DFT results

With PBEsol, we obtain for Ca4Te3O (Pm-3m) a hole effective mass (harmonic mean over directions) of 0.491 m₀, a Hill shear modulus of 28.65 GPa, an aggregate Young's modulus Y (VRH) of 70.84 GPa, a maximum zone-centre vibrational frequency of the computational cell of 232.1 cm⁻¹, a Voigt-Reuss-Hill Poisson ratio ν_VRH of 0.236 and a longitudinal wave velocity of the polycrystalline aggregate of 4.468 km s⁻¹.
With PBEsol, we obtain for Fr2AgSbBr2Cl4 (I4/mmm) a hole effective mass (harmonic mean over directions) of 0.316 m₀, a Hill shear modulus of 10.46 GPa, an aggregate Young's modulus Y (VRH) of 28.02 GPa, a stiffness matrix element C11 of 44.99 GPa and a stiffness matrix element C12 of 21.10 GPa.
Calculations on B3PAsSb (Cm) with PBEsol yield a hole effective mass (harmonic mean over directions) of 0.252 m₀, a Hill shear modulus of 118.9 GPa, an aggregate Young's modulus Y (VRH) of 276.0 GPa, a Voigt-Reuss-Hill Poisson ratio ν_VRH of 0.160 and a calculated Vickers hardness (empirical relation) of 17.96 GPa.
With rev-vdW-DF2, we obtain for KTl2InF4 (Pm) (remark: doubtful: it relaxed to a cell whose proportions differ from the given one's by over 8%) a hole effective mass (harmonic mean over directions) of 1.072 m₀.